{"formula": "amorphous InGaZnO4", "case": "Zn atom (bonded to 4 O; 1.74 Å from the defect) at an O vacancy (charge 0; the missing O was bonded to 2 In and 1 Zn; nearest metals Zn at 1.7 Å, In at 1.8 Å, In at 2.2 Å, Zn at 2.7 Å and Zn at 3.1 Å)", "xc": "r2SCAN meta-GGA", "remark": "such values missed their lab check; a learned potential made the glass", "⁶⁷Zn quadrupolar coupling constant C_Q [MHz]": -10.6, "asymmetry η_Q of the quadrupole coupling tensor": 0.89}